Simulation summary

- Cu$_7$Ru$_3$ [Cm]: DFT (PBEsol) mean distance from the Ru site to its 12 nearest neighbours 2.595 Å